First-principles data

hexagonal gallium monophosphide, +1.6% equibiaxial strain in (10-10) by PBEsol → hole eff. mass (directional harmonic avg.) 0.229 mₑ, E_strained − E_unstrained 5.714 meV atom⁻¹, ⟨σ_∥⟩ (tension positive) 2.785 GPa; vs measured: unstrained GaP (F-43m): hole mass 0.5 m_e (mean value)
HgSbSe2 (space group R-3m) by WC → average volume per atom 25.3 Å3/atom
ZrTiO4 (space group Cmmm), -0.8% biaxial strain in the (100) plane by optB88-vdW → E_strained − E_unstrained 2.414 meV atom⁻¹, ⟨σ_∥⟩ (tension positive) -4.159 GPa
tetragonal zirconium oxide by PW91 → lowest zone-centre optic mode frequency (negative when imaginary) 78.53 cm^-1
PtS4Sn, 2D sheet by r2SCAN → lattice parameter a 3.607 Å, unit cell dimension b 6.229 Å, ⟨d_NN⟩ 2.426 Å, thickness d from the bottommost to the topmost atom 2.798 Å, shortest bond length from Pt to its first coordination sphere 2.398 Å, distance from platinum to the furthest atom in its first coordination sphere 2.403 Å
Zn4S3Te (space group Cm), at 6 GPa by PBE+D3(BJ) → CBM effective mass 0.18 mₑ
Hf3NbN4 (space group R-3m), -1% biaxial strain in the (0001) plane by PBE → lattice parameter a 3.160 Å, length of lattice vector c 31.43 Å, volumetric mass density 12.55 g cm⁻³, ⟨d_NN⟩ 2.235 Å, shortest bond length from N to its first coordination sphere 2.214 Å, distance from nitrogen to the furthest atom in its first coordination sphere 2.263 Å
Br2MnN2V (space group P-6m2), +1.5% equibiaxial strain in (0001) by r2SCAN → density of electronic states g(E) within roughly 0.2 eV on either side of the Fermi level 0.372 states/eV per atom, spin polarization near the Fermi level 80.39 %, largest atomic spin magnetic moment 4.396 Bohr magnetons
β-brass (CuZn) (space group Pm-3m) by LDA → bulk modulus 151 GPa; vs measured: bulk modulus 116.1 GPa (298 K, adiabatic, from single-crystal elastic constants, ultrasonic)
CGeSi8 (space group Imm2) by PBEsol → computed E_g 0.00 eV
ZnGeN2 (zinc germanium dinitride) (space group P-6m2) by r2SCAN+D3(BJ) → ΔH_f 0.65 eV per atom
NbSSe7W3 (space group P3m1), uniaxially strained by +2% along [1-100] by GFN1-xTB (tight binding) → density of electronic states g(E) within roughly 0.4 eV on either side of the Fermi level 0.289 states/eV per atom, E_strained − E_unstrained 3.268 meV atom⁻¹, tension-positive uniaxial stress 2.811 GPa